cubic silver (Ag) [Fm-3m, #225], Si-vacancy complex, in the lowest form on its migration path | DFT (r2SCAN) (remark: a rival form or path lies close; the same calculation in PBEsol missed its lab check) | lowest principal value of the elastic dipole (positive if it expands the crystal) -6.0 eV | middle principal value of the elastic dipole (positive if it expands the crystal) -5.1 eV | highest principal value of the elastic dipole (positive if it expands the crystal) -4.7 eV